First-principles data

transition-state theory on rev-vdW-DF2//r²SCAN+rVV10 gives bis(acetylacetonato)dioxomolybdenum adsorbed on a full inhibitor layer of (dimethylamino)trimethylsilane (bound by SiMe3(NMe2) → SiC5H14N* + ½ H2; 2.0 per nm²), less one molecule per cell, on bare W(110) (1.48 nm² cell) (remark: not checked against measurements; with estimated vibrations) an activation energy for molecular desorption from the Arrhenius equation at 250 °C of 4.71 eV, a lg(k_des/s⁻¹), molecular desorption, T = 150 °C of -33.2, a lg(k_des/s⁻¹), molecular desorption, T = 250 °C of -22.5 and a lg(k_des/s⁻¹), molecular desorption, T = 350 °C of -15.2.

transition-state theory on HSE06-D3(BJ)//r²SCAN+rVV10 gives MoO2Cl2 adsorbed on a full inhibitor layer of (dimethylamino)trimethylsilane (bound by SiMe3(NMe2) + H* → SiC3H9* + C2H7N; 3.1 per nm²), less one molecule per cell, on (1̄11) facet of monoclinic HfO₂ bearing 2.3 terminal and 2.3 bridging hydroxyl (OH) groups per square nanometer (supercell area of 1.31 nm²) (remark: not checked against measurements; the reference layer relaxed to a lower form; with estimated vibrations) an activation energy for molecular desorption from the Arrhenius equation at 400 °C of 1.97 eV, a lg(k_des/s⁻¹), molecular desorption, T = 250 °C of -2.0, a lg(k_des/s⁻¹), molecular desorption, T = 400 °C of 2.3 and a lg(k_des/s⁻¹), molecular desorption, T = 550 °C of 5.0.

transition-state theory on r²SCAN+rVV10 predicts that tetrakis(dimethylamido)hafnium adsorbed on a full inhibitor layer of acetylacetone (enol) (bound by Hacac + OH* → C5H7O2* + H2O; 2.5 per nm²) on non-crystalline RuO₂ skin on Ru(0001) carrying 3.8 OH groups per nm² (native oxide of ruthenium, modelled) (supercell area of 1.57 nm²) (remark: not checked against measurements; its electronic state is in doubt; one patch of a glass that a learned potential made; with estimated vibrations) has an activation energy for molecular desorption from the Arrhenius equation at 250 °C of 1.42 eV, a log10(A_des / s⁻¹) for molecular desorption at 250 °C of 22.2, a lg(k_des/s⁻¹), molecular desorption, T = 150 °C of 5.3, a lg(k_des/s⁻¹), molecular desorption, T = 250 °C of 8.5 and a lg(k_des/s⁻¹), molecular desorption, T = 350 °C of 10.7.

transition-state theory on HSE06-D3(BJ)//r²SCAN+rVV10 predicts that bis(ethylcyclopentadienyl)ruthenium adsorbed on a full inhibitor layer of butanethiol (bound by BuSH + OH* → C4H9S* + H2O; 5.8 per nm²), less one molecule per cell, on hydroxylated hexagonal La2O3(0001), with 10.0 OH per nm² (1.20 nm² cell) (remark: not checked against measurements; the slab has a lower form; the surface has many forms, and lower ones may exist; with estimated vibrations) has an activation energy for molecular desorption from the Arrhenius equation at 250 °C of 0.68 eV, a lg(k_des/s⁻¹), molecular desorption, T = 150 °C of 10.1, a lg(k_des/s⁻¹), molecular desorption, T = 250 °C of 11.7 and a lg(k_des/s⁻¹), molecular desorption, T = 350 °C of 12.7.